According to r2SCAN+rVV10, Sr₂LaPaAs₄ in P2/m, no. 10 has a principal EFG component Vzz at the La site of 4.52 ×10²¹ V/m², an electric field gradient asymmetry η at the lanthanum nucleus of 0.52, a magnitude of CQ(La) of 22.5 MHz and a max. NQR freq. (La) of 4.69 MHz.